[harmonic transition-state theory on optB88-vdW//rev-vdW-DF2] reaction Al(EtCp)(CH3)2* → Al(CH3)2* + (EtCp)* on Al/Ni-terminated NiAl(110) (remark: the same calculation in rev-vdW-DF2 missed its lab check on barriers; no saddle was found on the path): log10 of the reverse reaction rate per site in s⁻¹ at unit coverages and 300 °C = 8.8, common logarithm of the reaction probability per molecule striking the surface from the gas at 300 °C = 0.0
[r2SCAN on r2SCAN+rVV10 geometries] uncovered (110) face of molybdenum, C atom (bonded to 3 H and C; one of 3 alike) of intact adsorbed NEt3, coverage 0.89 × 10¹⁴ cm⁻²: initial-state Bader charge of C (no core hole) = -0.01 e, CLS_max − CLS_min for C 1s over like atoms (initial state) = 0.16 eV
[G0W0 from r2SCAN + r2SCAN relaxation energies] Cu2O (Pn-3m, no. 224), B dopant on an O site (remark: spin-orbit coupling matters here, and is left out; the carriers probably lie mostly on the host's atoms; not converged with the cell's size; not checked against measurements): trap level E_t − E_v (+/0) = 0.59 eV
[r2SCAN molecular dynamics] α-quartz SiO2(0001) with 9.7 geminal silanols per nm², then modified (added HCl: 4.2 per nm²), recoil ejection of H3O from the surface, kick along the outward normal to the group H3O as a whole, which has no covalent bonds to the surface and whose O is outermost, 1.44 nm² cell at 0 K, one trajectory after a recoil of 7.099 eV: restoring force on H3O at 6.37 fs = 0.93 eV/Å, restoring force on H3O at 12.84 fs = 1.37 eV/Å, restoring force on H3O at 19.56 fs = 1.34 eV/Å, restoring force on H3O at 25.76 fs = 1.13 eV/Å, restoring force on H3O at 33.71 fs = 0.90 eV/Å, restoring force on H3O at 40.41 fs = 0.76 eV/Å
[HISS] O vacancy with added 2 H near the interface of HfO2 on Si(001), 0.3 Å into the amorphous HfO2 from interface 1, the upper (001) face of Si against HfO2 (remark: one site in one model; one charge is only metastable; the passivant doesn't stay bonded at the defect; its depth differs with its charge; the same calculation in HSE06 missed its lab check): E_t − E_v (+3/+2), Si = -0.16 eV, E_t − E_v (+2/+1), Si = 2.30 eV
[r2SCAN+rVV10] SiPh(OMe)3 adsorbed on bare Cu(111), associative (non-dissociative) adsorption at 0.67 nm⁻² (remark: this method missed its lab check): adsorption energy, defined as E(adsorbate/surface) − E(surface) − E(free adsorbate) = -1.49 eV
[r2SCAN+rVV10] SiMe3Cl adsorbed on Ge(100)-(2×1), with one Cl on each dimer atom, associative (non-dissociative) adsorption at 0.78 nm⁻²: shortest non-bonded adsorbate Cl to surface Cl distance = 3.48 Å
[PBE0-D3(BJ)/SMD//B3LYP-D4] the aqueous cleavage of the Ti-O bond of Ti(OH)3-OSi(OH)3 (a cluster model of a silicate of Ti) by HF with H3O⁺, 3 further explicit waters, etchant at 1 mol/L, its parts already together, a path on which the metal first binds the new group (remark: this method missed its lab check; includes the metal's uptake of water; the metal may hold too few waters; forms with a further bridge, which can be much lower, were left out): G(reactant complex) − G(separated reactants) at 25 °C = -11.8 kJ mol⁻¹, ΔG of the first intermediate (bond unbroken, new non-aqua ligand on the metal) vs. separated reactants at 25 °C = -43.7 kJ mol⁻¹, Gibbs energy ΔG of transition state 2 (transfer of hydrogen) relative to the infinitely separated reactants at 25 °C = -22.9 kJ mol⁻¹, free energy of intermediate 2, with the bond unbroken and a new non-aqua ligand on the metal centre, relative to the isolated reactants at 25 °C = -21.2 kJ mol⁻¹, ΔG(TS3, Ti–O cleavage) vs. separated reactants at 25 °C = -6.1 kJ mol⁻¹, product-complex free energy at 25 °C, referenced to the free reactants = -23.7 kJ mol⁻¹